Simulation summary

Formula  Space group  Functional  Result
orthorhombic MnLaSi2  Cmcm  r2SCAN  volume dependence of the magnetic moment, ∂ln m/∂ln V 0.78; bulk modulus of elasticity 84.7 GPa
C15H16N2OS  P21  r2SCAN+rVV10  mean net atomic charge of C from Bader analysis 0.18 e; mean net atomic charge of H from Bader analysis 0.06 e; mean net atomic charge of O from Bader analysis -1.23 e; mean net atomic charge of N from Bader analysis -1.22 e; mean net atomic charge of S from Bader analysis 0.03 e
tetragonal CuPd6Mn2  P4_2/mnm  r2SCAN  volume dependence of the magnetic moment, ∂ln m/∂ln V 0.27; bulk modulus of elasticity 160 GPa
orthorhombic Pt3Ni3Fe2  Pmmm  r2SCAN  maximum ρλ over the transport axes 12.2 ×10⁻¹⁶ Ω m²; current spin polarization 64 %
rhombohedral SrMnB2O6  R-3  HSE06  calculated lowest direct bandgap 3.73 eV
tetragonal Sn4Pt3MnSr2  P-4m2  r2SCAN  volume magnetization μ0M 0.19 T; spin polarisation at the Fermi level 4 %
rhombohedral In2MgBiO6  R3  r2SCAN  mh (∥ ab) 7.5 mₑ; mh* along c 31 mₑ
hexagonal In3AgRh2Mg3  P-62m  r2SCAN  lightness (L*) 75; colour parameter a* 9; b* (CIELAB color) 0.00; CIELAB chroma 9